Sn7SSe5Te (space group R3m, No. 160) by PET-OMat-S (machine-learned potential) (remark: without LO-TO splitting) -> top zone-centre optical mode 192 cm-1
Ti4PAsSb2 (space group P2/m, No. 10) by PET-OMAD-S (machine-learned potential) (remark: without LO-TO splitting) -> top zone-centre optical mode 415 cm-1